First-principles data

Calculations on Tb₂Mo₃Si₄ (P2₁/c) with GGA-PBEsol yield a net magnetization of 1.3 μB per atom.

Calculations on Pu₂Pt₂In (P4/mbm) with GGA-PBEsol (remark: not the ground state) yield a net magnetization of 2.1 μB per atom.

With GGA-PBEsol, we obtain for MnAuCuAl(1 1 0) surface (F4̄3m) (4.3 Å thin film) a net magnetization of 1.1 μB per atom.

Calculations on the (11-20) surface of Ru2Ni2Cu3 (R3m) (6.4 Å film) with HISS yield a net magnetization of 0.7 μB per atom.

Calculations on Mn2VS4 (C2/m) with vdW-DF-cx yield a net magnetization of 1.5 μB per atom.

Calculations on FeCo₅(0 1 0) surface (Cmmm) (21.0 Å thin film) with HSE yield a net magnetization of 2.1 μB per atom.

With r²SCAN, we obtain for RuCo₅Cu₂ (Immm) a net magnetization of 1.3 μB per atom.

Calculations on the (100) surface of GdNi4As2 (P42/mnm) (7.2 Å film) with r²SCAN yield a net magnetization of 1.2 μB per atom.